1. hexagonal GaN, F–P complex (Fᵢ–P_N), charge 0, spin 1/2, about Cs symmetry, nucleus: Ga with 3 N at 1.91 to 1.93 Å and 1 P at 2.27 Å, 2.27 Å from the atom with the most spin: HSE06 (remark: this charge is never the stable one; the isotropic part lacks core polarization) isotropic ⁶⁹Ga hyperfine coupling a 110 MHz, axial ⁶⁹Ga hyperfine coupling b (A∥ = a + 2b) 55.9 MHz
2. InGaZnO₄ (space group P2/m, monoclinic), vacancy–Al complex (V_In–Al_Zn), Ga and Zn ordered in rows, charge -1, spin 1/2, on the In site with 6 O at a mean 2.19 Å, about Cs symmetry, nucleus: Ga with 5 O at 1.85 to 2.16 Å, 4.63 Å from the atom with the most spin, mean of 2 alike: PBEsol on HSE06 geometries (remark: the isotropic part lacks core polarization) isotropic ⁶⁹Ga hyperfine coupling a -10.1 MHz, axial ⁶⁹Ga hyperfine coupling b (A∥ = a + 2b) 0.47 MHz
3. beta-Ga₂O₃ (space group C2/m, monoclinic), Mg dopant on a Ga site (Mg_Ga), charge +1, spin 1, on the Ga site with 6 O at a mean 2.00 Å, about C1 symmetry, nucleus: Ga with 4 O at 1.81 to 1.90 Å, 4.58 Å from the atom with the most spin: DD-PBE0 on HSE06 geometries (remark: the isotropic part lacks core polarization) isotropic ⁶⁹Ga hyperfine coupling a -27.6 MHz, axial ⁶⁹Ga hyperfine coupling b (A∥ = a + 2b) -0.35 MHz